## Ru(10-10)/InF3(10-14) junction
r2SCAN+rVV10 results
shortest distance across the interface: 2.01 Å
interface dipole barrier: -2.45 eV

## GaP(110)/cubic LaAlO3(110) junction
r2SCAN+rVV10 results
interfacial work of separation: 1.57 J m⁻²
shortest distance across the interface: 1.96 Å
interface dipole barrier: 1.70 eV

## Hf5Ti4 [P63/mcm]
r²SCAN results
maximum local moment m_max: 0.54 μ_B
J_s: 0.00 T
modulus of the electron spin polarization P(E_F): 0.00 %
lowest energy among non-FM spin configurations, referenced to FM: -5 meV per magnetic atom

## P63/mmc MoSe2(0001) on P-3m1 Ba5Nb4O15(0001)
r2SCAN+rVV10 with HSE06 band edges results
barrier height for holes going from the film to the substrate: 0.866 eV
barrier height for electrons going from the substrate to the film: -1.83 eV

## CuBeAlSi2S7 [P31]
r²SCAN results
density: 2.47 g cm⁻³
ΔE vs. competing phases: 94 meV/atom
cohesive energy E_c: 4.25 eV per atom

## GaAs0.375Sb0.625/AlAs on AlAs0.875Sb0.125(110)
HSE06 with spin–orbit coupling results
barrier height for electrons going from the first layer to the second layer: 0.0580 eV
barrier height for holes going from the first layer to the second layer: 1.31 eV
calculated energy gap of the first layer: 0.579 eV
calculated energy gap of the second layer: 1.95 eV

## P63/mmc Hf3Al3C5(0001) on F-43m BeTe(110)
r2SCAN+rVV10 with HSE06 band edges results
remark: this method failed a lab check: a barrier's change between two metals on one substrate
φ_Bn: 1.56 eV
φ_Bp: 0.823 eV

## ThNi2RuBe2 (010) [Cmmm, orthorhombic], non-spin-polarized
r²SCAN results
surface energy γ: 2.19 J m⁻²

## YZrTe2 [P-3m1, trigonal]
r2SCAN+rVV10 results
density: 6.86 g cm⁻³
ΔE vs. competing phases: 141 meV/atom
cohesive energy E_c: 5.05 eV per atom
density of states at the Fermi level: 0.74 per eV per atom

## MgBr2(0001)/ThO2(111) stack
r2SCAN+rVV10 with HSE06 band edges results
barrier height for holes going from the film to the substrate: -1.43 eV
barrier height for electrons going from the substrate to the film: -2.00 eV

## Al(100)/NdB3O6(10-1) junction
r2SCAN+rVV10 results
shortest distance across the interface: 2.55 Å
interface dipole barrier: 0.482 eV

## AlN(11-20)/MgSiN2(010) junction
r2SCAN+rVV10 results
interfacial work of separation: 4.89 J m⁻²
shortest distance across the interface: 1.78 Å
interface dipole barrier: 0.424 eV

## ThP(100)/ZrN(100) junction
r2SCAN+rVV10 results
interfacial work of separation: 1.29 J m⁻²
shortest distance across the interface: 2.74 Å
contact potential difference: 0.720 eV

## ZnSe(110)/Cu2ZnGeSe4(101) stack, lattice match 3
r2SCAN+rVV10 with HSE06 band edges results
barrier height for holes going from the film to the substrate: -0.927 eV
barrier height for electrons going from the substrate to the film: 0.619 eV

## P63mc AlN(11-20) on I4/mcm Ba3SiO5(110)
r2SCAN+rVV10 with HSE06 band edges results
barrier height for holes going from the film to the substrate: -0.00637 eV
barrier height for electrons going from the substrate to the film: 0.699 eV

## NaF(100)/Ag3PS4(100) junction
r2SCAN+rVV10 results
interfacial work of separation: 0.237 J m⁻²
shortest distance across the interface: 2.35 Å
interface dipole barrier: -1.14 eV